Calculated properties

formula; symmetry; system; functional; remark; static dielectric constant
ScAgMo2O8; I-4m2; P = 7.5 GPa; DFT-r2SCAN; doubtful; 13.1
Sr3Al2As4; C2/c; P = 1.5 GPa; DFT-PBEsol; doubtful; 16.8
Ba2Y2O5; Ima2; -; DFT-PBEsol; -; 18.6
ordered CdBe2S2.5Se0.5; R3m; -; DFT-PBEsol; -; 8.8
Sr2CaI6; P-62m; -; DFT-r2SCAN; -; 15.7
ordered KBa0.5Sr0.5I3; R3; -; DFT-PBEsol; -; 6.2
Cd4SiGeO8; F-43m; -; DFT-PBEsol; doubtful; 11.7
CsKLi2S2; P4mm; -; DFT-PBEsol; -; 8.7
Na2LiAg3C6; R32; +2.25% [11-20] uniaxial strain, lateral dimensions fixed; DFT-r2SCAN; -; 5.0
Fr2TiCl6; Fm-3m; -; r2SCAN+D3(BJ); -; 5.7
zinc-blende BeSe; F-43m; P = 5 GPa; SOGGA11; -; 7.7
BaBSe3; P1; on the lattice of BaBS3; DFT-PBEsol; doubtful; 10.7